Simulation summary

ZrTi₃Fe₂As₃ (Amm2) / PBEsol / energy of mixing from Ti4Fe2As3 and Zr4Fe2As3 in the Amm2 structure -4.426 meV/atom / Poisson's ratio (Hill average) 0.288 / longitudinal speed of sound in a polycrystal 6.162 km/s / transverse speed of sound in a polycrystal 3.365 km/s / elastic Debye temperature 457.6 K